DFT results

With PBEsol, we obtain for the band of the bend of OH bonded to Ge (one mode per cell) at the reacting site before the step Ge-O-H* + HfCl4 → Ge-O-HfCl3* + HCl (earlier: GeCl4 binds at O-H and loses Cl as HCl, then H2O replaces the grafted group's Cl with OH, releasing HCl (three times)) on hydroxylated (101) face of α-cristobalite SiO2 with 4.9 OH nm⁻² present as single silanols (slab model with a cell area of 1.6 nm²) (remark: such values missed their lab check in r2SCAN+rVV10) a harm. freq. of 1339 cm⁻¹.

With rev-vdW-DF2, we obtain for the band of the Zn-O stretch of O bonded to Ga, In and Zn (mixed with the In-O stretch of O bonded to Ga, In and Zn; skeletal bend at Ga bonded to five O; one mode per cell) at the reacting site before the step O-H* + O-ZnEt* → (O)2Zn* + C2H6 (earlier: ZnEt2 binds at O-H and loses Et as C2H6) on amorphous InGaZnO4 with 6.9 OH/nm² (slab model with a cell area of 1.2 nm²) (remark: such values missed their lab check in r2SCAN+rVV10; one small patch, and a learned potential made the glass) a harm. freq. of 673 cm⁻¹.

Calculations on the Si-N pair (SiY–NO) in C-type Y2O3 (charge +4, C1 symmetry, local vibrational mode: the 2nd highest of 6) with HSE06 at r2SCAN's lattice (remark: its lab check passed, but had no case like this) yield a harm. freq. of 957 cm⁻¹.

With rev-vdW-DF2, we obtain for the band of the bend of OH bonded to two Al (mixed with the Si-O stretch of O bonded to two Al and Si; the higher in wavenumber of 2 such; 7 modes per cell) at the reacting site before the step O-SiMe3* + ZnEt2 → O-ZnEt* + SiMe3Et (earlier: SiMe3(NMe2) binds at O-H and loses NMe2 as HNMe2) on hydroxyl-terminated α-Al2O3(0001) (15.3 μ-OH/nm²) (slab model with a cell area of 1.4 nm²) (remark: such values missed their lab check in r2SCAN+rVV10) an intensity-weighted harmonic frequency ΣI_iω_i/ΣI_i of 905 cm⁻¹.